Calculated properties

1. Eu8Cl15F (Pm, no. 6): r2SCAN+rVV10 atomic volume 24.5 Å3/atom
2. In2WO6 (P21212, no. 18): r²SCAN calculated band gap E_g 3.08 eV